{"formula": "polar orthorhombic (Pca21) ZrO2 with Ca on 6.25% of the cation sites and compensating vacancies on 3.12% of the O sites", "case": "(001) film, biaxial strain ε = 0%, one quasi-random cation arrangement in a Zr30Ca2O62 cell", "xc": "r2SCAN+rVV10", "remark": "the polar phase is strongly distorted", "Bader charge of Ca (average) [e]": 1.60, "Bader charge of Zr (average) [e]": 2.69, "Bader charge of O (average) [e]": -1.35}